Calculated properties

r2SCAN+rVV10 gives single Cu atom on suspended 1H-MoS2 monolayer with a nearest opposite-face pair of S vacancies at 6% biaxial tension (transition state for permeation through the layer) a perpendicular distance from the mid-plane of the sheet of 0.49 Å, an electrons lost by Cu according to Bader charge analysis of -0.40 e, a Hirshfeld moment on Cu of 0.04 Bohr magnetons, a total spin magnetic moment of 1 Bohr magnetons, a shortest copper–molybdenum distance of 2.37 Å and a structural deformation energy of the sheet of 0.51 eV.